Computed values

formula, space group, case, method, remark, result
TiHf2NbO8, Pmmm, (100) in-plane biaxial strain of +2.4%, LDA, doubtful: the smearing may have much effect on the result, net magnetic moment μ 0.00 μB per atom
PbInO3, Pm-3m, -, MACE-MPA-0 (machine-learned potential), -, compression modulus 92 GPa